Calculated properties

- Ni6CdHg2Pb3 (space group P-6m2): r2SCAN (remark: doubtful: it includes the strain energy of another functional's geometry) energy of mixing ΔE_mix (reference states: Ni2CdPb and Ni2HgPb, both in space group P-6m2) -1.270 meV/atom